{"compound": "AlGa₃In₄Sb₈", "space_group": "Cm, no. 8", "system": "point defect Si_Ga (site 2 of 3), sublattice concentration 1/6", "method": "HSE06", "theoretical highest occupied to lowest unoccupied eigenvalue gap [eV]": 0.000}
{"compound": "ilmenite-type SnCaO₃", "system": "point defect Sr_Ca, sublattice concentration 1/6", "method": "HSE06", "lattice parameter a [Å]": 5.520, "length of lattice vector c [Å]": 15.49, "avg. dopant–NN distance (6 neighbors) [Å]": 2.506, "volumetric strain based on volume per atom [%]": 1.550}
{"compound": "Hg₂Cd₂MgSe₅", "space_group": "I4̄m2, no. 119", "system": "(100) facet, slab thickness = 4.3 Å", "method": "WC", "VBM depth below vacuum [eV]": 5.7}
{"compound": "FeCo3Ni3", "space_group": "P63/m", "method": "PBEsol", "magnetization M [μB per atom]": 1.3}
{"compound": "Zn₂CdMg₃O₆", "space_group": "C222, no. 21", "method": "HSE06", "theoretical largest gap near EF [eV]": 3.189, "theoretical highest occupied to lowest unoccupied eigenvalue gap [eV]": 3.189}
{"compound": "ZnGeO₃", "space_group": "Pnma, no. 62", "system": "point defect Pt_Ge, sublattice concentration 1/8", "method": "LDA", "remark": "doubtful: it includes the strain energy of another functional's geometry", "substitution energy E_sub [eV]": 3.3}
{"compound": "In3AlAs2Sb2", "space_group": "Amm2", "system": "Ge substituting for In (site 2 of 2), 1 in 12", "method": "r²SCAN", "theoretical highest occupied to lowest unoccupied eigenvalue gap [eV]": 0.000}
{"compound": "Ga2Al3Sb4P", "space_group": "Cm", "method": "PBEsol", "remark": "doubtful", "conduction-band effective mass [mₑ]": 0.19}